Calculated properties

a calculation of effective masses (r²SCAN on HSE06's structure, without spin-orbit coupling) predicts that AlInO3 (P63/mmc) has a density-of-states mass of the electrons of 0.30 mₑ, a density-of-states mass of the holes of 6.21 mₑ, a mean hole mass of 2.01 mₑ, an electrons' least distance to the next band, among the states near their edge of 1.46 eV, an electron mass in the lightest direction of 0.30 mₑ and an electron mass in the heaviest direction of 0.31 mₑ.